* niobium vanadium telluride NbVTe3 in P3m1, No. 156: r2SCAN+rVV10 (remark: the magnetic order is undecided) net spin moment 0.00 μB per atom
* SrLaGe3 in I-42d: r2SCAN net spin moment 0.00 μB per atom
* Li2FeO3 in C2/c: r2SCAN+U net spin moment 0.00 μB per atom
* intermetallic MnFe3Al8 in P42/mnm, No. 136: r2SCAN net spin moment 0.00 μB per atom
* La12Cu5AlSi3Se9S19 in P1: rev-vdW-DF2 net spin moment 0.00 μB per atom
* CsBaSi2NH6F22 in P1, No. 1: r2SCAN net spin moment 0.00 μB per atom
* C12H8N4S2 in P21/c, No. 14: HSE06+D3 net spin moment 0.00 μB per atom
* cadmium aluminum bismuth selenide CdAlBiSe in P3m1, No. 156: r2SCAN+D4 net spin moment 0.00 μB per atom